DFT results

scalar-relativistic r2SCAN run on an isolated pair of neutral Na and I atoms, lowest electronic state found, the interaction energy over the bare nuclei's repulsion (remark: not checked against measurements) finished: screening function at an interatomic distance of 0.5 Å = 0.0669, screening function at an interatomic distance of 0.6 Å = 0.0469, screening function at an interatomic distance of 0.7 Å = 0.0341, screening function at an interatomic distance of 0.8 Å = 0.0243, screening function at an interatomic distance of 0.9 Å = 0.0170, screening function at an interatomic distance of 1 Å = 0.0120
r2SCAN + transition-state theory with a kT/h prefactor run on silicon dangling bond with two Si neighbors and one O neighbor, near the interface between Si(001) and Al2O3, 0.6 Å into the Si from interface 1, the upper (001) face of Si against Al2O3, total charge 0, reaction: Si-H + H′2 → Si-H′ + HH′ (remark: one path at one site in one model; the same calculation in HSE06 missed its lab check) finished: log10 of the forward rate constant (s⁻¹) from the ZPE-corrected barrier at 125 °C = -13.3, log10 of the forward rate constant (s⁻¹) from the ZPE-corrected barrier at 400 °C = -2.3, log10(k_rev/s⁻¹) with zero-point energy correction at 125 °C = -13.3, log10(k_rev/s⁻¹) with zero-point energy correction at 400 °C = -2.3
B3LYP-D4/C-PCM run on aqueous-phase oxidation of Ge(OH)3-SiH3 (a cluster representing SiGe) at the Ge-Si bond by the HO2⁻ ion, multistep oxidation in 1 M etchant with 3 extra explicit solvent waters (remark: this method missed its lab check; ωB97M-V's barriers for Ge and SiGe are far above those from measured etch rates) finished: free-energy increase ΔG at 25 °C between the two states identified by ωB97M-V as setting the barrier = 68.9 kJ mol⁻¹
PBEsol ΔSCF on r2SCAN+rVV10 geometries run on pristine RuAl(110), surface Ru atom (bonded to 6 Al and 4 Ru, and to Cl and Nb of the adsorbate; 0.2 Å above the adsorbate-free surface's top heavy atom) beside reacted NbCl5 (split into Cl3Nb (on Al and Ru) and 2 × Cl (on Al and Ru)), adsorbate coverage of 1.00 per nm² (remark: its lab check passed, but had no case like this; its calibration, in a metal, may not carry over; other products may be lower) finished: binding energy of the Ru 3d5/2 photoemission line (zero at the Fermi level, calibrated using one measured line) = 279.03 eV
r2SCAN + T-matrix and Boltzmann transport run on diamond-cubic Ge (Fd-3m), substitutional Br impurity, 1E20 defects/cc, defect charge +1, free-carrier scattering off (remark: this method missed its lab check on dopants that give free carriers; rough, as its electronic state depends on the k-points; rough, as an atom is too loosely held to be harmonic) finished: phonon thermal conductivity at 300 K with the defect's mass mismatch but unchanged force constants = 60.2 W/m·K, lattice thermal conductivity κ_L at 300 K including only the force-constant perturbation of the defect = 28.3 W/m·K
r2SCAN + Landauer transport run on Σ5 coincidence-site-lattice boundary in fcc gold with boundary plane (310) and symmetric tilt about [001] (remark: this method missed its lab check) finished: areal resistance = 0.211 fΩ m², mean electron reflectivity = 15.8 %, area-normalized Landauer conductance = 0.7482 ×10¹⁵ S/m²
rev-vdW-DF2 run on Si2H6/NiSi(111) with mixed Ni/Si termination (remark: some starts fell apart, so it may be short-lived) finished: vibrational zero-point energy change accompanying adsorption = 0 eV, sum of net atomic Bader charges over the adsorbate = -0.02 e, Δφ on adsorption at 1.16 nm² per adsorbate = -0.26 eV, highest adsorbate normal-mode frequency (harmonic approximation) = 2146 1/cm
ωB97M-V//ωB97X-D3(BJ) run on gaseous SiH3(SiMe3), name: (trimethylsilyl)silane finished: IP_vert = 9.53 eV, AIE = 8.58 eV